First-principles data

With DFT (LDA), we obtain for Si4GeSn3 (P2) a computed energy band gap of 0.00 eV.
Calculations on Pb2Sn2Te3Se (Cm) with WC yield a computed energy band gap of 0.23 eV.
With DFT (LDA), we obtain for ZrCoSi2 (R-3m) (remark: without LO-TO splitting) a highest phonon wavenumber at q = 0 (without LO–TO splitting) of 413 cm⁻¹.
With DFT-HSE06, we obtain for CsBrCl (C2/m) a computed energy band gap of 3.79 eV.
With DFT-r2SCAN, we obtain for Zn3HgW2O8 (P1) (+2.4% uniaxial strain along [001], other dimensions held) a strain energy of 1.974 meV/atom and a σ (uniaxial, tension positive) of 1.831 GPa.
With DFT-HSE06, we obtain for RbTlPb2Cl6 (R3) (using the KTlPb2Cl6 cell parameters) a computed direct gap E_g,dir of 3.644 eV.
With DFT (LDA), we obtain for Se5S3 (P1) (remark: doubtful: it relaxed to a cell whose proportions differ from the given one's by over 8%) an E_f of 0.05 eV/atom.
With N12-SX, we obtain for LaZr3N4 (Pm-3m) a density of states N(E) averaged over approximately E_F ± 0.2 eV of 0.243 states/eV per atom.
With SevenNet-0 (machine-learned potential), we obtain for Zr3Si4C7 (R3m) (remark: without LO-TO splitting) a highest phonon wavenumber at q = 0 (without LO–TO splitting) of 841 cm⁻¹.
Calculations on TaTe2H (R3m) with SOGGA11-X yield a computed direct gap E_g,dir of 3.872 eV.
Calculations on CuGaSe2 (P42/m) with DFT-r2SCAN yield a modulus of rigidity (Hill average) of 5.99 GPa, an isotropic Young's modulus in the Voigt–Reuss–Hill (VRH) scheme of 15.25 GPa, an elastic stiffness constant C11 of 17.76 GPa, an elastic stiffness constant C12 of 4.89 GPa and an elastic stiffness constant C13 of 3.65 GPa.
With vdW-DF2, we obtain for BaSrSi (F-43m) (remark: doubtful: the gap is so narrow that the bands may be inverted) a hole conductivity effective mass (directional harmonic mean) of 0.609 m0.
With DFT-HSE06, we obtain for Ba2PbGe (C2) a density of states N(E) averaged over approximately E_F ± 0.4 eV of 0.302 states/eV per atom.
Calculations on CdIn2HfO6 (R3) with DFT-PBEsol yield a hole conductivity effective mass (directional harmonic mean) of 1.445 m0, a modulus of rigidity (Hill average) of 53.56 GPa, an isotropic Young's modulus in the Voigt–Reuss–Hill (VRH) scheme of 144.6 GPa, an elastic stiffness constant C11 of 269.2 GPa and an elastic stiffness constant C12 of 152.8 GPa.
With DFT-PBEsol, we obtain for SrZn2P2 (P-3m1) an effective mass of electrons of 0.32 m0.
With rVV10, we obtain for CaMg2NAs (P4/mmm) a computed energy band gap of 0.00 eV.